HSE06 on r2SCAN geometries run on amorphous InGaZnO4 of low density (5.24 g/cm³), Zn atom (bonded to 4 O at 1.94 to 2.06 Å) (the lower in coupling of 2 such), defect-free, quenched sample 4 (remark: such values missed their lab check; a learned potential made the glass) finished: ⁶⁷Zn NMR quadrupolar coupling parameter C_Q = 12.5 MHz
HSE06 on r2SCAN geometries run on amorphous In-Zn oxide (In:Zn = 1:3), Zn atom (bonded to 4 O; 3.95 Å from the defect) at an O vacancy holding two H (charge 0; as two H on metals; the missing O was bonded to 1 In and 3 Zn; nearest metals Zn at 2.1 Å, Zn at 2.1 Å, Zn at 2.3 Å, In at 2.3 Å and Zn at 3.2 Å) (remark: such values missed their lab check; a learned potential made the glass) finished: ⁶⁷Zn NMR quadrupolar coupling parameter C_Q = 23.7 MHz